| crystal | symmetry | method | remark | formation energy per atom [eV atom⁻¹] |
|---|---|---|---|---|
| tetragonal ordered Cd₀.₅Zn₀.₅O | P4̄m2 | SevenNet-l3i5 (machine-learned potential) | - | -1.19 |
| monoclinic ordered Ge₀.₅Si₀.₅O₂ | P2₁ | LDA | doubtful: it includes the strain energy of another functional's geometry | -2.47 |